Relaxed structures from a DFT study of these cases:
- bis(cyclopentadienyl)cobalt adsorbed on bare TiN(100)
- the reaction CoCp2 → Co(C5H5)* + C5H5* (CoCp2 = bis(cyclopentadienyl)cobalt) on bare TiN(100)
- the reaction CoCp2 → C10H9Co* + H* (by C-H scission, with the H going to the surface's N; CoCp2 = bis(cyclopentadienyl)cobalt) on bare TiN(100)

They can include metastable forms and reference structures, such as a clean host or a free molecule. Learned potentials proposed many of the starting structures, and made any amorphous part.

A slab (C10CoH10N52Ti52, net moment 1.6 μB), relaxed in r2SCAN+rVV10 with the first 52 atoms held:
125
Lattice="10.77 0 0 0 10.77 0 0 0 27.5" pbc="T T F"
N 0 0 6
Ti 2.071 0.414 6
N 4.142 0.828 6
Ti 6.214 1.243 6
N 8.285 1.657 6
Ti 10.356 2.071 6
N 1.657 2.485 6
Ti 3.728 2.9 6
N 5.799 3.314 6
Ti 7.87 3.728 6
N 9.942 4.142 6
Ti 1.243 4.557 6
N 3.314 4.971 6
Ti 5.385 5.385 6
N 7.456 5.799 6
Ti 9.527 6.214 6
N 0.828 6.628 6
Ti 2.9 7.042 6
N 4.971 7.456 6
Ti 7.042 7.87 6
N 9.113 8.285 6
Ti 0.414 8.699 6
N 2.485 9.113 6
Ti 4.557 9.527 6
N 6.628 9.942 6
Ti 8.699 10.356 6
Ti 0 0 8.112
N 2.071 0.414 8.112
Ti 4.142 0.828 8.112
N 6.214 1.243 8.112
Ti 8.285 1.657 8.112
N 10.356 2.071 8.112
Ti 1.657 2.485 8.112
N 3.728 2.9 8.112
Ti 5.799 3.314 8.112
N 7.87 3.728 8.112
Ti 9.942 4.142 8.112
N 1.243 4.557 8.112
Ti 3.314 4.971 8.112
N 5.385 5.385 8.112
Ti 7.456 5.799 8.112
N 9.527 6.214 8.112
Ti 0.828 6.628 8.112
N 2.9 7.042 8.112
Ti 4.971 7.456 8.112
N 7.042 7.87 8.112
Ti 9.113 8.285 8.112
N 0.414 8.699 8.112
Ti 2.485 9.113 8.112
N 4.557 9.527 8.112
Ti 6.628 9.942 8.112
N 8.699 10.356 8.112
N 0.001 0 10.25
Ti 2.065 0.413 10.213
N 4.142 0.828 10.244
Ti 6.214 1.241 10.226
N 8.286 1.657 10.243
Ti 10.361 2.062 10.235
N 1.657 2.485 10.244
Ti 3.725 2.897 10.233
N 5.799 3.312 10.242
Ti 7.871 3.727 10.227
N 9.943 4.141 10.242
Ti 1.244 4.554 10.227
N 3.313 4.97 10.243
Ti 5.384 5.384 10.228
N 7.456 5.8 10.241
Ti 9.528 6.217 10.225
N 0.828 6.629 10.242
Ti 2.898 7.043 10.228
N 4.969 7.456 10.243
Ti 7.04 7.872 10.227
N 9.113 8.287 10.244
Ti 0.415 8.709 10.235
N 2.485 9.113 10.245
Ti 4.552 9.528 10.232
N 6.628 9.942 10.243
Ti 8.708 10.358 10.234
Ti 4.133 0.827 12.248
Ti 8.287 1.655 12.238
Ti 5.798 3.31 12.238
Ti 9.943 4.143 12.235
Ti 3.311 4.969 12.239
Ti 7.456 5.799 12.237
Ti 0.829 6.628 12.235
Ti 4.967 7.456 12.239
Ti 9.113 8.288 12.238
Ti 6.624 9.944 12.238
Ti 0.018 0.004 12.293
N 2.079 0.416 12.291
Ti 1.66 2.479 12.255
Ti 2.485 9.12 12.254
N 6.215 1.243 12.394
N 10.348 2.08 12.374
N 3.731 2.902 12.389
N 7.87 3.729 12.392
N 1.241 4.557 12.397
N 5.385 5.385 12.393
N 9.526 6.214 12.392
N 2.899 7.04 12.397
N 7.041 7.87 12.392
N 0.41 8.688 12.374
N 4.56 9.526 12.389
N 8.696 10.355 12.4
C 0.591 0.109 14.933
H 10.302 10.65 14.948
C 1.166 1.411 15.098
H 0.619 2.343 15.105
H 1.537 8.856 15.111
C 1.652 9.931 15.1
C 2.58 1.267 15.247
C 2.88 10.646 15.249
H 3.289 2.074 15.362
H 3.858 10.203 15.367
Co 1.593 0.329 16.847
H 9.941 10.526 18.282
C 0.211 0.006 18.425
H 0.2 2.238 18.449
C 0.756 1.315 18.503
H 1.213 8.78 18.468
C 1.291 9.856 18.514
C 2.169 1.202 18.7
C 2.498 10.598 18.708
H 2.861 2.024 18.804
H 3.487 10.179 18.817

A slab (C10CoH10N52Ti52, net moment 1.6 μB), relaxed in r2SCAN+rVV10 with the first 52 atoms held:
125
Lattice="10.77 0 0 0 10.77 0 0 0 27.5" pbc="T T F"
N 0 0 6
Ti 2.071 0.414 6
N 4.142 0.828 6
Ti 6.214 1.243 6
N 8.285 1.657 6
Ti 10.356 2.071 6
N 1.657 2.485 6
Ti 3.728 2.9 6
N 5.799 3.314 6
Ti 7.87 3.728 6
N 9.942 4.142 6
Ti 1.243 4.557 6
N 3.314 4.971 6
Ti 5.385 5.385 6
N 7.456 5.799 6
Ti 9.527 6.214 6
N 0.828 6.628 6
Ti 2.9 7.042 6
N 4.971 7.456 6
Ti 7.042 7.87 6
N 9.113 8.285 6
Ti 0.414 8.699 6
N 2.485 9.113 6
Ti 4.557 9.527 6
N 6.628 9.942 6
Ti 8.699 10.356 6
Ti 0 0 8.112
N 2.071 0.414 8.112
Ti 4.142 0.828 8.112
N 6.214 1.243 8.112
Ti 8.285 1.657 8.112
N 10.356 2.071 8.112
Ti 1.657 2.485 8.112
N 3.728 2.9 8.112
Ti 5.799 3.314 8.112
N 7.87 3.728 8.112
Ti 9.942 4.142 8.112
N 1.243 4.557 8.112
Ti 3.314 4.971 8.112
N 5.385 5.385 8.112
Ti 7.456 5.799 8.112
N 9.527 6.214 8.112
Ti 0.828 6.628 8.112
N 2.9 7.042 8.112
Ti 4.971 7.456 8.112
N 7.042 7.87 8.112
Ti 9.113 8.285 8.112
N 0.414 8.699 8.112
Ti 2.485 9.113 8.112
N 4.557 9.527 8.112
Ti 6.628 9.942 8.112
N 8.699 10.356 8.112
N 10.769 0 10.242
Ti 2.074 0.415 10.227
N 4.143 0.828 10.245
Ti 6.215 1.238 10.211
N 8.285 1.656 10.246
Ti 10.354 2.07 10.229
N 1.658 2.485 10.243
Ti 3.732 2.897 10.233
N 5.8 3.313 10.245
Ti 7.869 3.722 10.234
N 9.941 4.141 10.243
Ti 1.244 4.555 10.228
N 3.316 4.97 10.243
Ti 5.387 5.385 10.227
N 7.456 5.799 10.243
Ti 9.525 6.211 10.227
N 0.828 6.627 10.241
Ti 2.901 7.043 10.227
N 4.972 7.458 10.243
Ti 7.04 7.878 10.232
N 9.111 8.285 10.243
Ti 0.412 8.699 10.226
N 2.487 9.114 10.242
Ti 4.564 9.532 10.235
N 6.628 9.943 10.249
Ti 8.69 10.358 10.234
Ti -0.001 0.001 12.236
Ti 1.659 2.482 12.239
Ti 9.941 4.138 12.239
Ti 3.318 4.97 12.238
Ti 7.454 5.796 12.238
Ti 0.829 6.627 12.237
Ti 4.974 7.459 12.239
Ti 9.11 8.284 12.238
Ti 2.485 9.115 12.235
Ti 4.15 0.831 12.256
N 6.209 1.249 12.282
Ti 8.276 1.656 12.26
Ti 5.801 3.303 12.253
Ti 6.625 9.958 12.284
N 2.07 0.413 12.396
N 10.358 2.07 12.398
N 3.724 2.903 12.385
N 7.873 3.732 12.387
N 1.243 4.557 12.392
N 5.385 5.386 12.395
N 9.528 6.212 12.392
N 2.899 7.042 12.392
N 7.043 7.869 12.4
N 0.414 8.697 12.391
N 4.55 9.52 12.377
N 8.709 10.351 12.374
H 6.918 9.618 14.985
C 6.605 10.655 14.96
C 5.262 0.359 15.115
C 7.467 1.023 15.052
H 8.549 0.995 15.06
C 5.292 1.784 15.208
C 6.655 2.194 15.183
H 4.378 10.508 15.153
H 4.434 2.43 15.318
H 7.02 3.207 15.27
Co 6.336 0.93 16.829
H 8.703 0.781 18.429
H 7.102 9.389 18.361
C 5.437 0.101 18.54
C 7.625 0.786 18.49
H 4.555 10.248 18.526
C 6.783 10.415 18.461
C 6.801 1.947 18.636
C 5.453 1.524 18.676
H 7.151 2.966 18.693
H 4.586 2.161 18.764

A slab (C10CoH10N52Ti52, net moment 1.6 μB), relaxed in r2SCAN+rVV10 with the first 52 atoms held:
125
Lattice="10.77 0 0 0 10.77 0 0 0 27.5" pbc="T T F"
N 0 0 6
Ti 2.071 0.414 6
N 4.142 0.828 6
Ti 6.214 1.243 6
N 8.285 1.657 6
Ti 10.356 2.071 6
N 1.657 2.485 6
Ti 3.728 2.9 6
N 5.799 3.314 6
Ti 7.87 3.728 6
N 9.942 4.142 6
Ti 1.243 4.557 6
N 3.314 4.971 6
Ti 5.385 5.385 6
N 7.456 5.799 6
Ti 9.527 6.214 6
N 0.828 6.628 6
Ti 2.9 7.042 6
N 4.971 7.456 6
Ti 7.042 7.87 6
N 9.113 8.285 6
Ti 0.414 8.699 6
N 2.485 9.113 6
Ti 4.557 9.527 6
N 6.628 9.942 6
Ti 8.699 10.356 6
Ti 0 0 8.112
N 2.071 0.414 8.112
Ti 4.142 0.828 8.112
N 6.214 1.243 8.112
Ti 8.285 1.657 8.112
N 10.356 2.071 8.112
Ti 1.657 2.485 8.112
N 3.728 2.9 8.112
Ti 5.799 3.314 8.112
N 7.87 3.728 8.112
Ti 9.942 4.142 8.112
N 1.243 4.557 8.112
Ti 3.314 4.971 8.112
N 5.385 5.385 8.112
Ti 7.456 5.799 8.112
N 9.527 6.214 8.112
Ti 0.828 6.628 8.112
N 2.9 7.042 8.112
Ti 4.971 7.456 8.112
N 7.042 7.87 8.112
Ti 9.113 8.285 8.112
N 0.414 8.699 8.112
Ti 2.485 9.113 8.112
N 4.557 9.527 8.112
Ti 6.628 9.942 8.112
N 8.699 10.356 8.112
N 0 0 10.245
Ti 2.07 0.413 10.229
N 4.143 0.828 10.243
Ti 6.217 1.24 10.233
N 8.285 1.656 10.245
Ti 10.354 2.066 10.233
N 1.657 2.484 10.243
Ti 3.729 2.898 10.228
N 5.801 3.313 10.242
Ti 7.872 3.728 10.227
N 9.941 4.143 10.243
Ti 1.241 4.554 10.227
N 3.314 4.97 10.242
Ti 5.386 5.386 10.227
N 7.457 5.801 10.243
Ti 9.525 6.221 10.233
N 0.827 6.628 10.243
Ti 2.897 7.042 10.226
N 4.972 7.457 10.242
Ti 7.05 7.876 10.235
N 9.113 8.286 10.249
Ti 0.405 8.7 10.235
N 2.484 9.113 10.242
Ti 4.56 9.528 10.227
N 6.628 9.941 10.245
Ti 8.7 10.35 10.212
Ti 4.145 0.825 12.239
Ti 1.657 2.481 12.239
Ti 5.803 3.313 12.238
Ti 9.939 4.139 12.238
Ti 3.314 4.97 12.237
Ti 7.458 5.802 12.238
Ti 0.825 6.628 12.238
Ti 4.97 7.458 12.235
Ti 2.485 9.114 12.235
Ti 10.763 0 12.258
Ti 8.287 1.646 12.251
Ti 9.11 8.302 12.288
Ti 6.635 9.944 12.257
N 8.697 10.364 12.284
N 2.073 0.413 12.398
N 6.21 1.245 12.387
N 10.358 2.075 12.387
N 3.729 2.9 12.392
N 7.87 3.729 12.395
N 1.244 4.556 12.392
N 5.384 5.384 12.392
N 9.528 6.212 12.4
N 2.9 7.04 12.391
N 7.034 7.863 12.376
N 0.424 8.694 12.374
N 4.556 9.526 12.397
C 8.986 8.938 14.946
H 9.189 7.874 14.967
H 6.752 9.022 15.116
C 7.698 9.547 15.095
H 0.262 9.837 15.094
C 9.96 9.978 15.081
C 7.876 0.19 15.217
C 9.274 0.456 15.215
H 7.087 0.919 15.328
H 9.741 1.424 15.318
Co 8.798 9.975 16.834
H 9.229 7.553 18.324
C 9.049 8.611 18.444
H 0.335 9.479 18.444
H 6.82 8.746 18.487
C 7.778 9.243 18.521
C 10.038 9.628 18.499
C 9.377 0.117 18.664
H 9.86 1.078 18.743
C 7.984 10.648 18.683
H 7.21 0.624 18.777

A slab (C10CoH10N52Ti52), relaxed in r2SCAN+rVV10 with the first 52 atoms held:
125
Lattice="10.77 0 0 0 10.77 0 0 0 27.5" pbc="T T F"
N 0 0 6
Ti 2.071 0.414 6
N 4.142 0.828 6
Ti 6.214 1.243 6
N 8.285 1.657 6
Ti 10.356 2.071 6
N 1.657 2.485 6
Ti 3.728 2.9 6
N 5.799 3.314 6
Ti 7.87 3.728 6
N 9.942 4.142 6
Ti 1.243 4.557 6
N 3.314 4.971 6
Ti 5.385 5.385 6
N 7.456 5.799 6
Ti 9.527 6.214 6
N 0.828 6.628 6
Ti 2.9 7.042 6
N 4.971 7.456 6
Ti 7.042 7.87 6
N 9.113 8.285 6
Ti 0.414 8.699 6
N 2.485 9.113 6
Ti 4.557 9.527 6
N 6.628 9.942 6
Ti 8.699 10.356 6
Ti 0 0 8.112
N 2.071 0.414 8.112
Ti 4.142 0.828 8.112
N 6.214 1.243 8.112
Ti 8.285 1.657 8.112
N 10.356 2.071 8.112
Ti 1.657 2.485 8.112
N 3.728 2.9 8.112
Ti 5.799 3.314 8.112
N 7.87 3.728 8.112
Ti 9.942 4.142 8.112
N 1.243 4.557 8.112
Ti 3.314 4.971 8.112
N 5.385 5.385 8.112
Ti 7.456 5.799 8.112
N 9.527 6.214 8.112
Ti 0.828 6.628 8.112
N 2.9 7.042 8.112
Ti 4.971 7.456 8.112
N 7.042 7.87 8.112
Ti 9.113 8.285 8.112
N 0.414 8.699 8.112
Ti 2.485 9.113 8.112
N 4.557 9.527 8.112
Ti 6.628 9.942 8.112
N 8.699 10.356 8.112
Ti 2.065 0.399 10.239
N 4.14 0.827 10.238
Ti 6.215 1.243 10.222
N 8.287 1.656 10.24
Ti 10.358 2.068 10.223
N 1.657 2.483 10.241
Ti 3.726 2.897 10.22
N 5.798 3.313 10.237
Ti 7.871 3.73 10.221
N 9.942 4.144 10.24
Ti 1.243 4.559 10.222
N 3.312 4.973 10.239
Ti 5.382 5.384 10.222
N 7.458 5.8 10.238
Ti 9.535 6.225 10.237
Ti 2.883 7.054 10.231
N 4.969 7.455 10.238
Ti 7.053 7.873 10.231
N 9.119 8.285 10.233
Ti 0.418 8.699 10.238
N 2.479 9.113 10.248
Ti 4.542 9.523 10.214
N 6.629 9.941 10.237
Ti 8.716 10.348 10.231
N 0.826 6.631 10.272
N 0.003 10.766 10.271
Ti 4.143 0.836 12.229
Ti 8.281 1.66 12.232
Ti 1.661 2.492 12.236
Ti 5.797 3.312 12.233
Ti 9.939 4.138 12.235
Ti 3.319 4.967 12.232
Ti 7.452 5.788 12.229
Ti 4.975 7.451 12.232
Ti 6.628 9.949 12.223
Ti 0.003 0.029 12.306
Ti 0.836 6.602 12.306
N 2.912 7.027 12.342
Ti 9.085 8.273 12.259
Ti 2.478 9.115 12.321
N 4.573 9.533 12.333
N 2.082 0.434 12.368
N 6.214 1.243 12.388
N 10.354 2.071 12.405
N 3.731 2.9 12.387
N 7.868 3.727 12.388
N 1.243 4.557 12.405
N 5.383 5.381 12.386
N 9.517 6.199 12.372
N 7.031 7.867 12.386
N 0.41 8.697 12.369
N 8.683 10.364 12.357
H 3.345 9.283 14.018
H 8.364 8.055 14.343
Co 0.54 8.746 14.296
C 9.289 8.332 14.846
C 2.558 8.985 14.763
H 3.195 6.813 14.976
H 9.084 10.557 15.007
C 9.617 9.66 15.279
H 10.124 6.33 15.41
C 3.178 7.799 15.419
C 10.171 7.405 15.486
H 2.525 0.332 15.574
C 2.801 10.07 15.752
C 10.708 9.554 16.152
C 0.287 8.166 16.275
C 3.685 8.158 16.627
H 0.438 10.366 16.652
C 3.45 9.572 16.835
H 1.104 7.784 16.865
H 4.181 7.502 17.332
H 3.764 10.131 17.707

A slab (C10CoH10N52Ti52, net moment 1.6 μB), relaxed in r2SCAN+rVV10 with the first 52 atoms held:
125
Lattice="10.77 0 0 0 10.77 0 0 0 27.5" pbc="T T F"
N 0 0 6
Ti 2.071 0.414 6
N 4.142 0.828 6
Ti 6.214 1.243 6
N 8.285 1.657 6
Ti 10.356 2.071 6
N 1.657 2.485 6
Ti 3.728 2.9 6
N 5.799 3.314 6
Ti 7.87 3.728 6
N 9.942 4.142 6
Ti 1.243 4.557 6
N 3.314 4.971 6
Ti 5.385 5.385 6
N 7.456 5.799 6
Ti 9.527 6.214 6
N 0.828 6.628 6
Ti 2.9 7.042 6
N 4.971 7.456 6
Ti 7.042 7.87 6
N 9.113 8.285 6
Ti 0.414 8.699 6
N 2.485 9.113 6
Ti 4.557 9.527 6
N 6.628 9.942 6
Ti 8.699 10.356 6
Ti 0 0 8.112
N 2.071 0.414 8.112
Ti 4.142 0.828 8.112
N 6.214 1.243 8.112
Ti 8.285 1.657 8.112
N 10.356 2.071 8.112
Ti 1.657 2.485 8.112
N 3.728 2.9 8.112
Ti 5.799 3.314 8.112
N 7.87 3.728 8.112
Ti 9.942 4.142 8.112
N 1.243 4.557 8.112
Ti 3.314 4.971 8.112
N 5.385 5.385 8.112
Ti 7.456 5.799 8.112
N 9.527 6.214 8.112
Ti 0.828 6.628 8.112
N 2.9 7.042 8.112
Ti 4.971 7.456 8.112
N 7.042 7.87 8.112
Ti 9.113 8.285 8.112
N 0.414 8.699 8.112
Ti 2.485 9.113 8.112
N 4.557 9.527 8.112
Ti 6.628 9.942 8.112
N 8.699 10.356 8.112
N 0 -0.001 10.246
Ti 2.067 0.409 10.235
N 4.141 0.827 10.242
Ti 6.215 1.242 10.226
N 8.286 1.657 10.243
Ti 10.358 2.067 10.23
N 1.656 2.484 10.243
Ti 3.726 2.898 10.227
N 5.799 3.314 10.242
Ti 7.872 3.731 10.227
N 9.942 4.143 10.243
Ti 1.241 4.558 10.228
N 3.313 4.971 10.242
Ti 5.384 5.387 10.228
N 7.457 5.801 10.243
Ti 9.529 6.221 10.235
N 0.828 6.628 10.246
Ti 2.896 7.045 10.233
N 4.971 7.457 10.244
Ti 7.047 7.872 10.231
N 9.114 8.285 10.248
Ti 0.412 8.7 10.211
N 2.485 9.113 10.246
Ti 4.555 9.526 10.228
N 6.629 9.942 10.243
Ti 8.705 10.351 10.234
Ti 4.141 0.825 12.237
Ti 8.287 1.657 12.237
Ti 1.655 2.483 12.239
Ti 5.799 3.314 12.237
Ti 9.944 4.144 12.237
Ti 3.311 4.971 12.237
Ti 7.457 5.803 12.239
Ti 4.968 7.46 12.239
Ti 6.629 9.94 12.237
Ti 0.828 6.637 12.257
Ti 9.127 8.289 12.272
N 0.418 8.693 12.277
Ti 2.474 9.11 12.259
Ti 0.002 10.759 12.267
N 2.075 0.419 12.384
N 6.213 1.244 12.391
N 10.355 2.072 12.399
N 3.729 2.9 12.392
N 7.869 3.729 12.392
N 1.243 4.555 12.397
N 5.385 5.385 12.392
N 9.524 6.207 12.382
N 2.905 7.039 12.382
N 7.041 7.872 12.4
N 4.557 9.528 12.397
N 8.691 10.363 12.375
H 10.552 0.181 15.021
C 9.869 8.815 15.014
H 8.792 8.911 15.044
C 0.033 9.897 15.009
C 1.352 9.344 15.106
H 10.192 6.611 15.225
C 10.613 7.602 15.155
C 1.234 7.926 15.169
H 2.271 9.912 15.157
H 2.05 7.226 15.271
Co 0.248 8.815 16.819
H 10.434 0.367 18.396
C 9.743 9.019 18.51
H 8.669 9.107 18.458
C 10.674 10.087 18.472
H 10.062 6.808 18.615
C 10.482 7.802 18.584
C 1.1 8.125 18.641
C 1.22 9.534 18.556
H 2.142 10.095 18.554
H 1.913 7.419 18.709

A slab (C10CoH10N52Ti52, net moment 1.6 μB), relaxed in r2SCAN+rVV10 with the first 52 atoms held:
125
Lattice="10.77 0 0 0 10.77 0 0 0 27.5" pbc="T T F"
N 0 0 6
Ti 2.071 0.414 6
N 4.142 0.828 6
Ti 6.214 1.243 6
N 8.285 1.657 6
Ti 10.356 2.071 6
N 1.657 2.485 6
Ti 3.728 2.9 6
N 5.799 3.314 6
Ti 7.87 3.728 6
N 9.942 4.142 6
Ti 1.243 4.557 6
N 3.314 4.971 6
Ti 5.385 5.385 6
N 7.456 5.799 6
Ti 9.527 6.214 6
N 0.828 6.628 6
Ti 2.9 7.042 6
N 4.971 7.456 6
Ti 7.042 7.87 6
N 9.113 8.285 6
Ti 0.414 8.699 6
N 2.485 9.113 6
Ti 4.557 9.527 6
N 6.628 9.942 6
Ti 8.699 10.356 6
Ti 0 0 8.112
N 2.071 0.414 8.112
Ti 4.142 0.828 8.112
N 6.214 1.243 8.112
Ti 8.285 1.657 8.112
N 10.356 2.071 8.112
Ti 1.657 2.485 8.112
N 3.728 2.9 8.112
Ti 5.799 3.314 8.112
N 7.87 3.728 8.112
Ti 9.942 4.142 8.112
N 1.243 4.557 8.112
Ti 3.314 4.971 8.112
N 5.385 5.385 8.112
Ti 7.456 5.799 8.112
N 9.527 6.214 8.112
Ti 0.828 6.628 8.112
N 2.9 7.042 8.112
Ti 4.971 7.456 8.112
N 7.042 7.87 8.112
Ti 9.113 8.285 8.112
N 0.414 8.699 8.112
Ti 2.485 9.113 8.112
N 4.557 9.527 8.112
Ti 6.628 9.942 8.112
N 8.699 10.356 8.112
N 0 0 10.242
Ti 2.073 0.415 10.227
N 4.143 0.83 10.243
Ti 6.211 1.25 10.233
N 8.283 1.657 10.243
Ti 10.353 2.071 10.226
N 1.658 2.486 10.242
Ti 3.736 2.905 10.235
N 5.799 3.315 10.249
Ti 7.861 3.73 10.235
N 9.94 4.142 10.242
Ti 1.245 4.558 10.226
N 3.314 4.971 10.245
Ti 5.386 5.38 10.211
N 7.456 5.799 10.245
Ti 9.525 6.212 10.229
N 0.829 6.627 10.242
Ti 2.903 7.039 10.234
N 4.971 7.455 10.245
Ti 7.04 7.865 10.233
N 9.113 8.283 10.243
Ti 0.415 8.697 10.228
N 2.487 9.113 10.243
Ti 4.558 9.527 10.227
N 6.627 9.942 10.243
Ti 8.697 10.353 10.227
Ti 0 0 12.237
Ti 4.145 0.831 12.239
Ti 8.282 1.657 12.238
Ti 1.656 2.487 12.235
Ti 9.941 4.143 12.236
Ti 0.831 6.625 12.239
Ti 9.113 8.281 12.239
Ti 2.489 9.112 12.238
Ti 6.625 9.938 12.238
Ti 5.796 3.331 12.286
Ti 3.321 4.973 12.256
N 5.381 5.391 12.283
Ti 7.448 5.799 12.259
Ti 4.973 7.445 12.252
N 2.07 0.414 12.392
N 6.214 1.241 12.4
N 10.356 2.07 12.391
N 3.721 2.892 12.376
N 7.88 3.724 12.375
N 1.242 4.555 12.396
N 9.529 6.212 12.398
N 2.896 7.045 12.386
N 7.044 7.874 12.387
N 0.415 8.699 12.392
N 4.556 9.528 12.395
N 8.7 10.355 12.392
H 6.112 2.983 14.982
C 5.782 4.014 14.957
H 3.558 3.831 15.138
C 4.433 4.465 15.107
C 6.627 5.167 15.065
H 7.709 5.155 15.076
C 4.442 5.891 15.215
C 5.798 6.325 15.185
H 3.573 6.523 15.325
H 6.146 7.344 15.279
Co 5.487 5.047 16.831
H 6.428 2.793 18.35
H 3.815 3.424 18.489
C 6.016 3.785 18.456
C 4.639 4.119 18.522
C 6.757 5 18.506
H 7.832 5.087 18.46
C 4.53 5.54 18.659
H 3.61 6.097 18.737
C 5.837 6.081 18.661
H 6.094 7.126 18.735

A slab (C10CoH10N52Ti52, net moment 0.1 μB), relaxed in r2SCAN+rVV10 with the first 52 atoms held:
125
Lattice="10.77 0 0 0 10.77 0 0 0 27.5" pbc="T T F"
N 0 0 6
Ti 2.071 0.414 6
N 4.142 0.828 6
Ti 6.214 1.243 6
N 8.285 1.657 6
Ti 10.356 2.071 6
N 1.657 2.485 6
Ti 3.728 2.9 6
N 5.799 3.314 6
Ti 7.87 3.728 6
N 9.942 4.142 6
Ti 1.243 4.557 6
N 3.314 4.971 6
Ti 5.385 5.385 6
N 7.456 5.799 6
Ti 9.527 6.214 6
N 0.828 6.628 6
Ti 2.9 7.042 6
N 4.971 7.456 6
Ti 7.042 7.87 6
N 9.113 8.285 6
Ti 0.414 8.699 6
N 2.485 9.113 6
Ti 4.557 9.527 6
N 6.628 9.942 6
Ti 8.699 10.356 6
Ti 0 0 8.112
N 2.071 0.414 8.112
Ti 4.142 0.828 8.112
N 6.214 1.243 8.112
Ti 8.285 1.657 8.112
N 10.356 2.071 8.112
Ti 1.657 2.485 8.112
N 3.728 2.9 8.112
Ti 5.799 3.314 8.112
N 7.87 3.728 8.112
Ti 9.942 4.142 8.112
N 1.243 4.557 8.112
Ti 3.314 4.971 8.112
N 5.385 5.385 8.112
Ti 7.456 5.799 8.112
N 9.527 6.214 8.112
Ti 0.828 6.628 8.112
N 2.9 7.042 8.112
Ti 4.971 7.456 8.112
N 7.042 7.87 8.112
Ti 9.113 8.285 8.112
N 0.414 8.699 8.112
Ti 2.485 9.113 8.112
N 4.557 9.527 8.112
Ti 6.628 9.942 8.112
N 8.699 10.356 8.112
Ti 2.064 0.407 10.217
N 4.143 0.828 10.243
Ti 6.226 1.234 10.236
Ti 10.352 2.065 10.237
Ti 3.726 2.902 10.23
N 5.801 3.311 10.243
Ti 7.87 3.717 10.217
Ti 5.391 5.389 10.214
N 7.459 5.802 10.242
Ti 9.53 6.214 10.229
Ti 2.893 7.039 10.23
N 4.972 7.459 10.244
Ti 7.048 7.884 10.236
Ti 0.402 8.71 10.225
N 2.485 9.112 10.242
Ti 4.564 9.531 10.227
N 6.628 9.942 10.25
Ti 8.697 10.36 10.191
N 10.767 0.001 10.253
N 8.285 1.656 10.253
N 1.657 2.479 10.267
N 9.937 4.139 10.267
Ti 1.24 4.554 10.258
N 3.318 4.972 10.264
N 0.825 6.633 10.264
N 9.113 8.285 10.251
Ti 4.15 0.823 12.235
Ti 5.808 3.307 12.235
N 1.244 4.557 12.213
Ti 7.458 5.808 12.233
Ti 4.973 7.47 12.236
Ti 2.484 9.119 12.235
N 8.695 10.345 12.21
Ti 8.287 1.626 12.306
N 10.352 2.066 12.34
Ti 1.659 2.451 12.308
Ti 9.911 4.128 12.311
Ti 3.347 4.976 12.303
Ti 0.815 6.657 12.302
Ti 9.104 8.308 12.284
Ti 6.651 9.946 12.29
Ti 10.74 10.766 12.299
N 2.07 0.42 12.401
N 6.202 1.25 12.368
N 3.743 2.891 12.369
N 7.875 3.728 12.401
N 5.38 5.385 12.394
N 9.509 6.226 12.37
N 2.91 7.057 12.369
N 7.035 7.861 12.371
N 0.427 8.687 12.371
N 4.557 9.528 12.397
Co 1.236 4.56 13.977
C 9.828 0.142 14.836
C 8.581 0.826 14.808
H 0.031 0.612 14.94
H 8.448 1.9 14.921
C 7.554 10.625 14.907
H 6.498 0.067 15.027
C 8.16 9.353 14.993
C 9.559 9.529 14.952
H 7.641 8.415 15.135
H 10.3 8.75 15.072
C 2.558 4.846 15.535
H 3.621 5.04 15.5
C 1.941 3.56 15.638
C 1.524 5.833 15.574
H 1.672 6.902 15.55
H 2.457 2.612 15.67
C 0.53 3.754 15.739
C 0.273 5.157 15.7
H 10.561 2.974 15.847
H 10.074 5.628 15.762
